- OH-covered SiO2 (101) surface (α-cristobalite model) with 4.9 (Si-O)3Si-OH groups per nm², etch step (*NH)2(*O)SiF + HF(g) + HF(g) → (*NH)(*O)SiF2···*NH2 + HF(g) (HF adding across the Si-N back bond, with a second HF as the proton's relay; NH in place of two of the site's O neighbours), 1.63 nm² cell: ωB97M-V//r²SCAN+rVV10 (remark: not checked against measurements; a better way to the gas may need less) desorption energy of the gaseous reaction product 0.62 eV